Formula; Symmetry; Case; Method; Remark; Result
elementary step Si₂H₆* → SiH₃SiH₂* + H* on the Si-terminated (111) surface of CoSi₂ at a preadsorbed Si coverage of 16.1 nm⁻²; -; 1.12 nm² cell; r2SCAN+rVV10//rev-vdW-DF2; "the same calculation in rev-vdW-DF2 missed its lab check on clean surfaces' barriers; the clean surface's value is doubtful; it binds differently on the clean surface"; coverage-induced shift of the transition-state energy from its clean-surface value, both relative to the gas phase 0.90 eV
InGaZnO₄ in the amorphous phase; -; "O atom (bonded to 1 In, 2 Ga and 1 Zn; 3.66 Å from the defect) at interstitial H (charge -1; as a hydroxyl; nearest metals Ga at 2.2 Å, Zn at 2.3 Å, Ga at 2.7 Å, Ga at 2.7 Å and In at 3.0 Å)"; r2SCAN; "such values missed their lab check; a learned potential made the glass; metals trap two of the electrons, and in HSE06 such forms are almost never as stable as charge +1"; "C_Q (e²qQ/h) of ¹⁷O 2.78 MHz; asymmetry parameter η of the electric field gradient tensor 0.45"
diamond cubic silicon; -; interstitial potassium atom (Kᵢ), in the lowest form on its migration path; HSE06; the same calculation in r2SCAN missed its lab check; "ΔV_rel (q = +1, EF = EV) 26.4 Å³; relaxation volume in charge state +1 with the Fermi level at the conduction band minimum 23.6 Å³"
HCl on the clean Ti-terminated TiN(111) surface; -; coverage 1.08 per nm², intact; r2SCAN+rVV10; "the slab's magnetism is unchecked; the slab's magnetism is probably much exaggerated; at best metastable, as a reacted form is lower in r2SCAN+rVV10"; "deformation energy of the surface 0.02 eV; deformation energy of the adsorbate 0.01 eV; interaction energy between the deformed adsorbate and the deformed surface -0.44 eV; E_ads,nl (nonlocal dispersion part of the adsorption energy) -0.15 eV; ΔZPVE upon adsorption 0.02 eV; top harmonic vibrational wavenumber of the adsorbate 2646 cm-1"
gas-phase ion-pair formation e⁻ + iPrCpH → C7H9⁺ (SMILES C[CH]C1=CC=CC1) + CH3⁻ + e⁻; -; parent molecule: 1-isopropylcyclopentadiene; PBE0-D3(BJ)//ωB97X-D3(BJ); not checked against measurements; thermochemical threshold at 0 K 9.35 eV
a-In–Ga–Zn–O with cation ratio In:Ga:Zn = 3:2:1; -; "In atom (neighbours O at 2.06, 2.10, 2.11, 2.14 and 2.24 Å; nearest metal Ga at 2.98 Å; 6.04 Å from the defect) at an O vacancy holding one H (charge 0; as H on metal; the missing O was bonded to 2 In, 1 Ga and 1 Zn; nearest metals Ga at 1.9 Å, In at 2.4 Å, Zn at 2.5 Å, In at 2.6 Å and In at 3.6 Å)"; LAK on r2SCAN geometries; "not checked against measurements; a learned potential made the glass; it may ionize in a larger cell; the isotropic part lacks core polarization; this form is never the stable one in HSE06"; "a_iso(¹¹⁵In) 37.1 MHz; ¹¹⁵In hyperfine interaction along the principal axis of weakest coupling 36.3 MHz; intermediate-magnitude principal value of the ¹¹⁵In hyperfine tensor 36.4 MHz; ¹¹⁵In A-tensor principal value (largest by absolute value) 38.7 MHz"
HfO2; Pca21; vacancy of O next to a vacancy of O, in its lowest form at each charge; HSE06; "its two charges lie on unlike sites or axes; not checked against measurements"; "trap level Et − Ev (0/+1) 3.93 eV; pressure derivative of the (+1/0) level position above the valence-band maximum -9 meV/GPa; linear pressure coefficient of E_CBM − ε(+1/0) 18 meV/GPa"
SiO₂/Si(001) stack (structure 3); -; "Si atom (bonded to 4 Si at 2.35 to 2.48 Å; 2.2 Å from the defect's centre; 7.6 Å into the Si from the interface) at a Si vacancy (charge -1; spin moment 1 μB; 8.8 Å into the Si from the interface) in a stack"; HSE06; "one small model of the interface; atoms move off their sites"; ground-state Si partial charge from intrinsic atomic orbitals -0.05 e
isolated Na adatom on free-standing 1H-phase monolayer MoS₂ with one S vacancy in the top surface, strained biaxially by +2% (tensile); -; -; r2SCAN+rVV10; not checked against measurements; "penetration barrier from above, relative to the landing site 6.28 eV; Eb(bottom→top) through the sheet, referenced to the landing site 6.08 eV"
a-In–Ga–Zn–O with cation ratio In:Ga:Zn = 2:1:1; -; O atom (bonded to 3 In and 1 Zn at 1.96 to 2.25 Å), defect-free, quenched sample 1; HSE06 on r2SCAN geometries; "such values missed their lab check; a learned potential made the glass"; C_Q (e²qQ/h) of ¹⁷O 2.53 MHz
gas-phase dissociative ionization e⁻ + SnMe3Et → SnMe3⁺ + C2H5 + 2 e⁻; -; -; PBE0-D3(BJ)//ωB97X-D3(BJ); not checked against measurements; thermochemical threshold at 0 K 8.97 eV
aqueous reaction Si(OH)₃-NH₂ + F⁻ (Si–N cleavage, SiN_x cluster model); -; 2 further explicit waters, etchant at 1 mol/L, associative path; r2SCAN-D4/SMD//B3LYP-D4; "this method missed its lab check; in ωB97M-V/SMD it lies below a neighboring minimum, so is no barrier from that side"; ΔG‡ for H transfer via TS3 measured from the separated reactants at 25 °C 4.3 kJ/mol
product complex of the gas-phase ligand exchange Cu(acac)2 + BH3 → CuH(acac) + BH2OC(CH3)(CHC(CH3)(O)); -; "doublet; acac: acetylacetonate"; PW6B95-D3(BJ)//ωB97X-D3(BJ); not checked against measurements; 298 K enthalpy referenced to the isolated reactants -86.8 kJ/mol
isolated Ru_ad on Mo(110) (biaxial tension, ε = 3%); -; -; RPBE; not checked against measurements; adatom migration barrier for hopping in the most favorable direction 0.650 eV
germanium-I; -; chromium on a lattice site (Cr_Ge); r2SCAN with HSE06 band edges; "an unsure finite-size correction; unreliable, as a larger cell changes the relaxation energy greatly; this method missed its lab check on levels"; average phonon energy ⟨ħω⟩ for electron trapping at a defect of charge 0 21 meV
TiO₂ glass; -; reaction Ti-O + HF → Ti-F + H-O of one molecule with one Ti-O bond, at one 1.79 Å bond picked for a low product, with the attacked Ti bonded to 5 O, and the leaving O to 2 Ti at an angle of 138° to the bond, with the molecule beside it, before it reacts; r2SCAN+rVV10; "a learned potential made the glass; other bonds change too"; "separation between the Ti under attack and the departing O 1.81 Å; distance from the molecule-derived F to the attacked Ti site 2.34 Å; distance d(F–H) between the molecule's F and the H being transferred 0.99 Å; internuclear distance r from the migrating H to the leaving-group O 2.75 Å"
Ir(111)-(2×2) with 0.25 ML of O in fcc sites; -; "surface O atom (bonded to 3 Ir, and to Hf of the adsorbate; 0.1 Å above the adsorbate-free surface's top heavy atom) beside intact adsorbed Hf(NMe2)4, coverage 0.98 per nm²"; r2SCAN+rVV10; -; "shortest O–Ir bond length 2.09 Å; longest O-Ir bond distance 2.12 Å; O–Hf(ads) bond length 2.20 Å"
gas-phase reaction Mo(NMe2)6 → MoH(NMe2)5 + MeN=CH2; -; -; transition-state theory on ωB97M(2)//ωB97M-V; not checked against measurements; "log10 of the first-order rate coefficient at the high-pressure limit, in s⁻¹, at 200 °C -14.7; log10 of the first-order rate coefficient at the high-pressure limit, in s⁻¹, at 300 °C -9.8; log10 of the first-order rate coefficient at the high-pressure limit, in s⁻¹, at 400 °C -6.3"
gaseous PdS⁺; -; quartet, cation of: palladium monosulfide; ωB97M-V//ωB97X-D3(BJ); the doublet is spin-contaminated, so the true gap may differ much; electronic energy difference E(doublet) − E(quartet) 0.27 eV
cubic boron nitride; -; substitutional Cu impurity at the B site, charge -2, atom: N with 3 B at 1.48 Å and 1 Cu at 1.83 Å, 1.8 Å from the defect; r2SCAN ΔSCF; such values missed their lab check; "N 1s core-level shift (CLS) referenced to the ideal bulk crystal -2.77 eV; initial-state term of ΔEB(N 1s) (defective minus perfect crystal) -2.87 eV; final-state term of the N 1s CLS (referenced to the defect-free bulk) 0.10 eV"
amorphous SiO2 with 4.1 OH per nm²; -; "tetrakis(ethylmethylamido)hafnium adsorbed on a full inhibitor layer of bis(dimethylamino)dimethylsilane (bound by SiMe2(NMe2)2 + H* → SiC4H12N* + C2H7N; 2.1 per nm²), less one molecule per cell,, 1.45 nm² cell"; transition-state theory on HSE06-D3(BJ)//r2SCAN+rVV10; "not checked against measurements; one patch of a glass that a learned potential made; the reference layer relaxed to a lower form; the slab has a lower form; with estimated vibrations"; "Ea(molecular desorption, 250 °C) in the Arrhenius rate law 0.90 eV; log10 of the first-order rate constant for molecular desorption in s⁻¹ at 150 °C 9.7; log10 of the first-order rate constant for molecular desorption in s⁻¹ at 250 °C 11.8"
native oxide of tungsten, modeled as amorphous WO₃ with 4.1 OH per nm²; -; "reaction Ru(tmm)(CO)3 → C7H5O3Ru* + H* (by C-H scission; Ru(tmm)(CO)3 = tricarbonyl(trimethylenemethane)ruthenium), 1.46 nm² cell, gas at 10 Pa"; transition-state theory on optB88-vdW//r2SCAN+rVV10; "r2SCAN+rVV10 missed its lab check on sticking probabilities; one patch of a glass that a learned potential made; the product can fall back, so it assumes a further step that takes 1 s; with estimated vibrations"; "log10 of net reaction events per site per second at 150 °C, disregarding competing reactions -23.7; log10 of net reaction events per site per second at 250 °C, disregarding competing reactions -21.8; log10 of net reaction events per site per second at 350 °C, disregarding competing reactions -20.6; log10 of net reaction events per site per second at 450 °C, disregarding competing reactions -19.6"
clean (0001) facet of Co; -; "reaction [C5H14NSi]* + Ru(EtCp)2 → EtCp* + [C5H14NSi]Ru(EtCp)* (Ru(EtCp)2 = bis(ethylcyclopentadienyl)ruthenium) at a full inhibitor layer of (dimethylamino)trimethylsilane (bound by SiMe3(NMe2) → SiC5H14N* + ½ H2; 2.0 per nm²), 1.47 nm² cell, gas at 10 Pa"; transition-state theory on r2SCAN+rVV10; "not checked against measurements; a structure isn't fully relaxed; from a constrained structure, not a true saddle; with estimated vibrations"; "log10 A (s⁻¹), reaction from the adsorbed state, 250 °C 13.1; log10 of the rate constant from the adsorbed state in s⁻¹ at 250 °C -16.5"
the reaction Ru(CH2C(CH)CH2)(CO)3* → Ru(CO)3* + CH2C(CH)CH2* on Ru/Si-terminated CsCl-type RuSi(110); -; -; RPBE//rev-vdW-DF2; this method puts whole depositions too far uphill; reaction energy relative to isolated adsorbed species, without coadsorbate interactions -0.20 eV
MoF₆ on Si-terminated Mo₅Si₃(110); -; -; detailed balance with unit sticking on r2SCAN+rVV10//rev-vdW-DF2; the same calculation in rev-vdW-DF2 missed its lab check on binding energies; "log10 of the thermal desorption rate constant k_des in s⁻¹ at 200 °C -8.1; log10 of the thermal desorption rate constant k_des in s⁻¹ at 300 °C -4.1; log10 of the thermal desorption rate constant k_des in s⁻¹ at 400 °C -1.3"
transition state of the gas-phase reaction Ru(EtCp)(dmpd) + C6H5OH → Ru(OC6H5)(EtCp) + Hdmpd; -; "singlet path; second reactant: a molecular model of a phenolic hydroxyl; surface modeled: an oxidised carbon mask, or a resist; Hdmpd: 2,4-dimethyl-1,3-pentadiene, dmpd: 2,4-dimethylpentadienyl"; ωB97X-D3(BJ); -; "unsigned imaginary frequency νi 1351 cm-1; Hirshfeld fragment charge (first reactant) 0.10 e"
interstitial C at the Σ3 (112)[1-10] symmetric tilt grain boundary in CsCl-type NiAl; -; 1.24 solute atoms per nm²; LAK + Landauer transport; the same calculation in r2SCAN missed its lab check on pure metals' clean boundaries; "change in specific resistance relative to the clean grain boundary 0.088 fΩ m²; RA product 0.393 fΩ m²; average probability of electron reflection 29.1 %; Landauer conductance per unit area 0.7410 ×10¹⁵ S/m²"
bare Cu(111); -; "SiH2I2 adsorbed on a full inhibitor layer of butanethiol (bound by BuSH → C4H9S* + ½ H2; 6.1 per nm²), 1.48 nm² cell, gas at 10 Pa"; transition-state theory on optB88-vdW//r2SCAN+rVV10; "not checked against measurements; with estimated vibrations"; log₁₀ of the equilibrium fractional surface coverage of the undissociated molecule at 400 °C, reactions excluded -10.6
an adatom of S on free-standing monolayer 1T-ZrS2; -; -; HSE06; not checked against measurements; binding energy of the free neutral atom to the sheet (positive if bound) 2.14 eV
trivalent Si center back-bonded to two Si atoms and one O atom near the interface of Si(001)/SiO₂/HfO₂; -; 0.5 Å into the Si from interface 4, the lower (001) face of Si against SiO2, total charge -1, reaction: Si-H + H in a bond of the channel → bare Si + H2; HSE06; "one path at one site in one model; the bonds that change differ from those named; this method missed its lab check"; activation barrier in the forward direction 1.52 eV
the reaction CH4* → CH3* + H* on Si/Ti-terminated C54-TiSi2(131) (axes a < b < c); -; -; harmonic transition-state theory on r2SCAN+rVV10//rev-vdW-DF2; the same calculation in rev-vdW-DF2 missed its lab check on barriers; "log10 of the rate constant of the forward reaction in s⁻¹ at 200 °C 3.2; log10 of the rate constant of the forward reaction in s⁻¹ at 300 °C 4.8; log10 of the rate constant of the forward reaction in s⁻¹ at 400 °C 5.9; log10 of the reverse rate constant in s⁻¹ at 300 °C, per site at unit coverages 8.3; log₁₀ of the surface reaction probability per collision from the gas phase at 300 °C -5.2"
beta-silicon nitride; -; silicon–hydrogen defect pair (Si_N–Hᵢ), charge +1, spin 1/2, on the N site with 3 Si at a mean 1.74 Å, about Cs symmetry; PBEsol on HSE06 geometries; this charge is never the stable one; "total spin population on the H atoms 0.00 electrons; total spin population on the N atoms 0.41 electrons; total spin population on the Si atoms 0.58 electrons"